aqueous [Y(HO2)3(H2O)3], roughly capped square antiprismatic, singlet, ligand bound by 3 O and 3 OH, protonated at coordinated O ×3; ligand, in any protonation state: peroxide / B3LYP-D4/C-PCM with 12 explicit outer waters / average Y–O bond distance to the ligand: 2.307 Å / mean bond length from Y to the ligand's OH: 2.463 Å / average Y–Ow bond distance: 2.415 Å / count of donated hydrogen bonds to outer-sphere water: 9 / nHB accepted from outer-shell waters: 9